Q: What does r²SCAN+rVV10 give for 55Al$_2$O$_3$–45HfO$_2$ glass (mol%) (remark: a learned potential made the glass)?
A: The mean Born effective charge of aluminum is 2.88 e, the mean Born effective charge of hafnium is 4.60 e and the mean Born effective charge of oxygen is -2.06 e.

Task: estimate the r²SCAN result for amorphous Si67La14Sr14Sc5 oxynitride with 22% N (remark: a learned potential made the glass).
Answer: formation energy per atom -2.675 eV atom⁻¹

Q: What does r²SCAN with HSE06's shift give for 58.2SiO$_2$–36ZnO–5.8P$_2$O$_5$ glass (mol%) (remark: a learned potential made the glass)?
A: The calculated Tauc gap is 5.076 eV and the n at 633 nm is 1.565.

Task: estimate the r²SCAN+rVV10 result for 37.6La$_2$O$_3$–22.4Al$_2$O$_3$–40HfO$_2$ glass (mol%) (remark: a learned potential made the glass).
Answer: mean Born effective charge of aluminum 2.75 e, mean Born effective charge of hafnium 4.67 e, mean Born effective charge of lanthanum 4.08 e and mean Born effective charge of oxygen -2.37 e